Simulation summary

HSE06@PBE predicts that monoclinic Li2BeSiO4 (lithium beryllium silicate) [Pc, no. 7] has a calculated band gap of 7.92 eV.